DFT results

compound	case	functional	remark	result
atomic H adsorbed on amorphous SiO2 with 4.1 Si-CH3 per nm²	coverage of 0.69 nm⁻²	r2SCAN+rVV10	not checked against measurements; one small patch, and a learned potential made the glass; at best metastable, as a reacted form is lower in r2SCAN+rVV10	energy of adsorption, negative when adsorption is favorable -0.09 eV; ΔE_ads relative to ½ H2(g) 2.24 eV
CH2 adsorbed on OH-terminated amorphous HfO2 (6.7 OH nm⁻²)	molecular adsorbate, areal density 0.84 nm⁻²	RPBE-D3//r2SCAN+rVV10	not checked against measurements; one small patch, and a learned potential made the glass; at best metastable, as a reacted form is lower in r2SCAN+rVV10; a bond of the surface opens	energy of adsorption, negative when adsorption is favorable -2.37 eV
SF6 on the Si(100)-(2×1):H surface, one H on every dimer atom	molecular adsorbate, areal density 0.85 nm⁻²	RPBE-D3//r2SCAN+rVV10	not checked against measurements; at best metastable, as a reacted form is lower in r2SCAN+rVV10	energy of adsorption, negative when adsorption is favorable -0.17 eV
HCHO(ads) on Ir(111) (1.9 CH3C5H4/nm² preadsorbed)	1.61 nm² surface supercell	RPBE//rev-vdW-DF2	the same calculation in rev-vdW-DF2 missed its lab check on clean surfaces	E_ad (negative = bound) -0.12 eV
AsH3 on a Si0.5Ge0.5(100) slab with Si-bound OH and Ge-bound H on each dimer, on alternating sides of the row	molecular adsorbate, areal density 0.82 nm⁻²	HSE06-D3//r2SCAN+rVV10	not checked against measurements; one random arrangement of the alloy	energy of adsorption, negative when adsorption is favorable -0.36 eV
SiH(NMe2)3 adsorbed on bare Cu(111)	molecular adsorbate, areal density 1.14 nm⁻²	rev-vdW-DF2	the same calculation in r2SCAN+rVV10 missed its lab check	energy of adsorption, negative when adsorption is favorable -0.91 eV
SiCl3CH3 on Ni-terminated δ-Ni2Si(100), indexed with b < a < c	-	RPBE//rev-vdW-DF2	the same calculation in rev-vdW-DF2 missed its lab check	E_ad (negative = bound) -0.03 eV; formation energy referenced to gas-phase CH4, SiH4, HCl and H2 -1.99 eV
SiCl2 adsorbed on Si-terminated C54-TiSi2(111) precovered with 8.8 Si per nm²	1.36 nm² cell	rev-vdW-DF2	this method missed its lab check on clean surfaces	E_ad (negative = bound) -1.83 eV; adsorption energy penalty vs. the clean surface (positive = weaker binding) 0.13 eV
H2O precursor or reactant on a fluorinated monoclinic ZrO2(-111) surface with 18.0 fluorine atoms per nm²	molecular adsorbate, areal density 0.75 nm⁻²	RPBE-D3//r2SCAN+rVV10	not checked against measurements; the surface is metastable, as it has a lower form; a bond of the surface opens	energy of adsorption, negative when adsorption is favorable -0.73 eV
HCN adsorbed on Si-terminated Mo3Si(110)	-	r2SCAN+rVV10//rev-vdW-DF2	the same calculation in rev-vdW-DF2 missed its lab check	E_ad (negative = bound) -1.59 eV; formation energy referenced to gas-phase CH4, NH3 and H2 2.00 eV
HCOOH on clean Co(0001)	molecular adsorbate, areal density 1.19 nm⁻²	rev-vdW-DF2	the same calculation in r2SCAN+rVV10 missed its lab check	energy of adsorption, negative when adsorption is favorable -0.64 eV
W(NtBu)2(NMe2)2 adsorbed on β-Si3N4(0001) with 6.0 OH and 6.0 NH per nm²	molecular adsorbate, areal density 0.67 nm⁻²	HSE06-D3//r2SCAN+rVV10	not checked against measurements; the surface is metastable, as it has a lower form	energy of adsorption, negative when adsorption is favorable -1.09 eV